When Au6Zn2Cu in P-1 is calculated with DFT (LDA) (remark: doubtful: it includes the strain energy of another functional's geometry), the energy of mixing from Au2Cu and Au2Zn in the C2/m structure is -20.05 meV/atom.
When TiPtS2Te2 in P3m1 is calculated with PBEsol+DMFT, the largest lasting moment of a d shell in the paramagnet is 0.343 μB, the largest instantaneous moment of a d shell is 1.466 μB and the mass enhancement of the quasiparticles is 1.298.
When In4P3As in P3m1 (+0.8% uniaxial strain along [0001]) is calculated with GFN1-xTB (tight binding), the volume is 27.0 Å³ per atom.
We ran rSCAN on Mg2ScZrAu2In2 in P-4m2 and found that its calculated band gap is 0.00 eV.
We ran DFT-r2SCAN on Zn4SSe2Te in C2/m and found that its lowest optical phonon at the zone centre (negative if imaginary) is -67.12 cm⁻¹.
We ran DFT (LDA) on TaRh2Zn in I4/mmm and found that its density of states within about 0.2 eV of the Fermi level is 0.315 states/eV per atom and its mean Fermi velocity is 6.268 10⁵ m/s.
When Cs2TeBr4I2 in I4/mmm is calculated with optPBE-vdW, the volume is 41.1 Å³ per atom.
We ran DFT-HSE06 on Cs3AgTe in P6_3/m and found that its volume is 50.5 Å³ per atom.
We ran DFT-HSE06 on YCoIn2 in Cmcm and found that its formation energy is -0.21 eV per atom.
We ran DFT-r2SCAN on BaMgGa3 in I-4m2 and found that its formation energy is -0.45 eV per atom.
We ran DFT-PBEsol on GaAlN2 in P-4m2 (P = 2.5 GPa) (remark: without LO-TO splitting) and found that its highest zone-center phonon frequency is 778 cm⁻¹.
We ran GW (G0W0 from HSE06) on HgBeZn2S2Se2 in P2 (shear strain of +3% between the [001] and [010] directions) and found that its calculated band gap is 2.43 eV.
When CSi9 in I-4 is calculated with DFT-PBEsol (remark: doubtful), the static dielectric constant is 14.9.
When CaLaIrIn in Amm2 is calculated with PET-MAD-S 1.6 (machine-learned potential) (remark: without LO-TO splitting), the highest zone-center phonon frequency is 174 cm⁻¹.
When Si10GeC in Cm is calculated with optB88-vdW (remark: doubtful: it includes the strain energy of another functional's geometry), the energy of mixing from Si5C and Si5Ge in the P3m1 structure is -1.874 meV/atom.
When GaAl4P5 in I-4 is calculated with DFT-PBEsol, the hole mass (harmonic mean over directions) is 0.318 m_e, the shear modulus (Hill average) is 46.91 GPa, the Young's modulus (Hill average) is 119.2 GPa, the elastic constant C11 is 139.5 GPa and the elastic constant C12 is 54.91 GPa.
When HfV2Al4 in I4/mmm is calculated with MS-PBEl, the density of states within about 0.2 eV of the Fermi level is 0.490 states/eV per atom.
When YNbGe in P4/nmm is calculated with PET-MAD-S 1.6 (machine-learned potential) (remark: without LO-TO splitting), the highest zone-center phonon frequency is 223 cm⁻¹.
When InGa2Al2As5 in I-4m2 (+1.5% uniaxial strain along [110]) is calculated with revTPSS, the calculated band gap is 0.72 eV.
We ran DFT-r2SCAN on Pb3Be2S5 in R-3m and found that its density is 6.537 g/cm³, its mean distance to the nearest neighbour is 2.649 Å, its lattice constant a is 3.761 Å, its lattice constant c is 49.77 Å and its mean distance from the Be site to its 6 nearest neighbours is 2.478 Å.
We ran DFT-PBEsol on VPt3Zn2 in P4/mmm and found that its volume is 13.9 Å³ per atom.
When Zr4N2SbS in P-6m2 is calculated with r2SCAN+SOC, the volume is 16.2 Å³ per atom.
We ran r2SCAN+D3(BJ) on Po3TeCl4 in Cm and found that its formation energy is -0.54 eV per atom.
We ran MACE-MPA-0 (machine-learned potential) on Zr4CdGa in I422 (-2% uniaxial strain along [110]) and found that its energy relative to the unstrained cell is 1.824 meV/atom and its uniaxial stress, positive in tension is -1.319 GPa.